Computed values

Compound; Symmetry; Method; Result; expt.
In2PAs; #115; r²SCAN; "elastic tensor component C33 89.95 GPa; elastic tensor component C44 41.75 GPa; Poisson's ratio (Voigt–Reuss–Hill average) 0.286; Vickers hardness (empirical model) 4.757 GPa; vL (polycrystal) 4.518 km/s; shear sound speed (polycrystalline) 2.475 km/s"; -
ilmenite-type magnesium metagermanate; -; r²SCAN; "elastic tensor component C33 313.9 GPa; elastic tensor component C44 91.71 GPa; Poisson's ratio (Voigt–Reuss–Hill average) 0.259; vL (polycrystal) 8.180 km/s; shear sound speed (polycrystalline) 4.662 km/s; elastic-constant Debye temperature TD 723.5 K"; longitudinal speed of sound 7.97 km/s (ilmenite structure, polycrystal), transverse speed of sound 4.21 km/s (ilmenite structure, polycrystal)